First-principles data

Q: What does RPBE//r²SCAN+rVV10 give for the reaction Zr(CF3COO)2* + CF3COOH(g) → Zr(CF3COO)3* + H* (on O) at a top Zr atom (originally bonded to 6 O) on bare m-ZrO2(-111) surface (cell area 1.33 nm²) (remark: not checked against measurements; a state may be metastable)?
A: The ΔE of ligand uptake is -0.48 eV.

Task: estimate the r²SCAN+rVV10 result for the reaction Ni(tfac)* + Htfac(g) → Ni(tfac)2* + H* (on O) (tfac = trifluoroacetylacetonate) at a top Ni atom (originally bonded to 5 O) on NiO (100) surface, no adsorbates (cell area 1.38 nm²) (remark: not checked against measurements; crowded by its periodic images).
Answer: ΔE of ligand uptake -1.61 eV

Task: estimate the HSE06-D3(BJ)//r²SCAN+rVV10 result for the reaction HfH2* + F* + H2(g) → HfH3* + HF(g) at a top Hf atom (originally bonded to 6 F) on amorphous-state HfOF2 (cell area 1.39 nm²) (remark: not checked against measurements; one site of one small amorphous model).
Answer: ΔE of ligand uptake 1.26 eV

Task: estimate the HSE06-D3(BJ)//r²SCAN+rVV10 result for the reaction GaBr* + F* + HBr(g) → GaBr2* + HF(g) at a top Ga atom (originally bonded to 5 F) on fivefold site on the (01-12) surface of GaF3 (cell area 2.01 nm²) (remark: not checked against measurements; a state may be metastable).
Answer: ΔE of ligand uptake 0.12 eV

Task: estimate the rev-vdW-DF2//r²SCAN+rVV10 result for the reaction Pb(acac)* + F* + Sn(acac)2(g) → Pb(acac)2* + SnF(acac)(g) at a top Pb atom (originally bonded to 7 F) on (111)-oriented β-PbF2 surface (cell area 1.35 nm²) (remark: not checked against measurements; a state may be metastable; may include a rearrangement of the surface).
Answer: ΔE of ligand uptake -0.22 eV

Q: What does ωB97M-V//r²SCAN+rVV10 give for the reaction Al(dmae)2* + F* + Hdmae(g) → Al(dmae)3* + HF(g) (dmae = 2-dimethylaminoethoxide) at a top Al atom (originally bonded to 5 F) on α-AlF3(01-12) at its fivefold site (1.92 nm² cell) (remark: not checked against measurements; a state may be metastable; crowded by its periodic images)?
A: The ΔE of ligand uptake is 0.04 eV.

Task: estimate the r²SCAN+rVV10 result for the reaction Hf(dmae)* + F* + Hdmae(g) → Hf(dmae)2* + HF(g) (dmae = 2-dimethylaminoethoxide) at a top Hf atom (originally bonded to 6 F) on (100) HfF4 (cell area 1.52 nm²) (remark: not checked against measurements; a state may be metastable).
Answer: ΔE of ligand uptake 0.13 eV

Q: What does HSE06-D3(BJ)//r²SCAN+rVV10 give for the reaction Sr(OiPr)* + F* + iPrOH(g) → Sr(OiPr)2* + HF(g) at a top Sr atom (originally bonded to 7 F) on SrF2(111) (1.29 nm² cell) (remark: not checked against measurements)?
A: The ΔE of ligand uptake is 0.55 eV.